First-principles data

Mg8LaSb6(10-11) in R-3, 13.3 Å thick by LDA → calculated bandgap 0.00 eV
SrPtZn in P-62m by PET-OMat-S (machine-learned potential) → G_VRH 20.12 GPa, isotropic Young's modulus in the Voigt–Reuss–Hill (VRH) scheme 54.25 GPa, elastic stiffness constant C11 71.21 GPa, elastic stiffness constant C12 50.04 GPa, elastic stiffness constant C13 51.00 GPa, elastic stiffness constant C33 93.95 GPa
BaCaCuAl in R3m, nickel incorporated on the aluminum sublattice, sublattice concentration 1/7 by OFR2 (remark: doubtful: it includes the strain energy of another functional's geometry) → substitution energy 0.41 eV
CaRu2O6 in P-31m, (11-20) surface, 7.8 Å film by SCAN+rVV10 (remark: doubtful: it includes the strain energy of another functional's geometry) → specific surface energy 1.06 J m-2
BaSb2Ga2O7 in R32 by r2SCAN → formation enthalpy -2.06 eV per atom
Sr2Pd3InGe4 in C222 by optB88-vdW → D(E) averaged from about 0.4 eV below to about 0.4 eV above E_F 0.437 states/eV per atom
Ti4N4SO in Cm by PBEsol → Θ_D (elastic) 367.4 K
ReO3-type CaZrF6(001), 8.5 Å thick by N12 (remark: doubtful: it includes the strain energy of another functional's geometry) → specific surface energy 0.26 J m-2
Y2RhGa3 in P6_3/mmc by PET-OMAD-S (machine-learned potential) → formation enthalpy -0.79 eV per atom
In4P2AsSb in P3m1, Ga substituting for In (next to 3 P and 1 Sb), 1 in 16 by r2SCAN+D3(BJ)-ATM → calculated occupied-unoccupied gap 0.000 eV
Ca2PdCuP2 in P-6m2 by optB86b-vdW (remark: doubtful) → D(E) averaged from about 0.4 eV below to about 0.4 eV above E_F 0.269 states/eV per atom
La8Ge3Se5 in R-3m by r2SCAN → length of lattice vector a 8.759 angstrom, c 21.45 angstrom
wolframite-type ZnWO4, iridium incorporated on the zinc sublattice, sublattice concentration 1/4 by r2SCAN → net μ_spin per cell 1 μB, max. atomic spin moment m_s 0.219 μB
NbMo4 in I4/m, zirconium incorporated on the niobium sublattice, sublattice concentration 1/5 by r2SCAN+rVV10 → substitution energy 0.31 eV
Pt2Ni2Cu5Al in C2, (100) surface, 6.3 Å film by PBEsol → D(E) averaged from about 0.2 eV below to about 0.2 eV above E_F 0.596 states/eV per atom
ilmenite-type ZnTiO3 in R-3 by HSE06 → calculated widest DOS gap near the Fermi level E_F 4.862 eV, calculated occupied-unoccupied gap 4.862 eV; vs measured: band gap = 3.06 eV
InAlBi2 in I-42d, Zn substituting for In, 1 in 8 by optB88-vdW (remark: doubtful: it includes the strain energy of another functional's geometry) → substitution energy 0.24 eV
La2IrAg(11-20) in R-3m, 8.4 Å thick by SG4 → vacuum work function 3.14 eV
NiIn2Te4 in I-4, neutral tellurium on the indium site (site 1 of 2), 35-site supercell by HSE06 → D(E) averaged from about 0.4 eV below to about 0.4 eV above E_F 0.475 states/eV per atom
Sr4RhPt in C2/c, (001) surface, 5.6 Å film by SevenNet-l3i5 (machine-learned potential) → specific surface energy 0.12 J m-2
Ti3Bi in Pm-3n, neutral bismuth vacancy defect, 32-site supercell by PBEsol+DMFT → largest local d moment surviving at long times in the paramagnet 0.426 μB, maximum short-time (τ = 0) d-shell moment 1.728 μB
ordered Ga0.5Al0.5P in C2/m, arsenic incorporated on the phosphorus sublattice (next to 2 Al, 1 Ga and 1 P), sublattice concentration 1/16 by rev-vdW-DF2 (remark: doubtful: it includes the strain energy of another functional's geometry) → substitution energy 0.33 eV
Rh2AgSi in P4/mmm, gallium incorporated on the silicon sublattice, sublattice concentration 1/8 by PBEsol → D(E) averaged from about 0.4 eV below to about 0.4 eV above E_F 0.516 states/eV per atom
ordered AlP0.6As0.4(100) in C2, 8.8 Å thick by HSE06 (remark: doubtful: it includes the strain energy of another functional's geometry) → specific surface energy 1.55 J m-2
Fe3Ni2(100) in Pmna, 8.0 Å thick by r2SCAN → net spin moment 1.97 μB/atom
Cu4Cd2TiSnSe4Te4 in Amm2 by LDA (remark: doubtful: it includes the strain energy of another functional's geometry) → excess enthalpy over a mechanical mixture of Fmm2 Cu2CdSnSe2Te2 and Fmm2 Cu2CdTiSe2Te2 1.554 meV/atom
Cu2Ge in P4/nmm by rMS-RPBEl (remark: doubtful: it includes the strain energy of another functional's geometry) → formation enthalpy 0.01 eV per atom
NaBa3TaO6 in R-3c, zirconium incorporated on the tantalum sublattice, sublattice concentration 1/4 by PBEsol → net μ_spin per cell 0.999 μB, max. atomic spin moment m_s 0.080 μB
La6GaSb2(10-10) in P-62m, 14.7 Å thick by PBEsol → D(E) averaged from about 0.2 eV below to about 0.2 eV above E_F 1.383 states/eV per atom
Ca3Mg4Sc in P4/mmm by MS-B86bl → calculated bandgap 0.00 eV
ordered Sc0.25Ga0.25Al0.5N in Cmmm, silicon incorporated on the gallium sublattice, sublattice concentration 1/4 by HSE06 (remark: doubtful: it includes the strain energy of another functional's geometry) → substitution energy 0.15 eV
La5Ag2Zn in I4/mcm, neutral lanthanum on the silver site, 32-atom host supercell, chemical potentials taken from the elemental phases by MACE-MPA-0 (machine-learned potential) → formation energy E_f 0.81 eV